Computed values

1. Rb2BrCl (R-3m): PBE net moment 0.00 μB per atom
2. Tl2CrTiCl6 (C2/m, #12): r2SCAN net moment 0.60 μB per atom
3. YSc3Ge (I4/mmm, #139): r2SCAN net moment 0.06 μB per atom
4. Pd5Au2Tl (P4/mmm, #123): r2SCAN net moment 0.00 μB per atom
5. Rh2Te (I4/mmm): PBE net moment 0.00 μB per atom
6. U3N2Te2 (I4/mmm, #139): PBE net moment 1.13 μB per atom
7. NaSb3F10 (P63, #173): r2SCAN net moment 0.00 μB per atom
8. AgCrTiS4 (I212121): r2SCAN net moment 0.00 μB per atom
9. Ca3Au3Sb4 (I-43d, #220): PBE net moment 0.00 μB per atom
10. KMgSb (P4/nmm, #129): r2SCAN+rVV10 net moment 0.00 μB per atom
11. TmPt4Hg (F-43m, #216): r2SCAN (remark: 4f moments left out) net moment 0.00 μB per atom
12. Li4CoO4 (Cmcm, #63): HSE06 net moment 0.00 μB per atom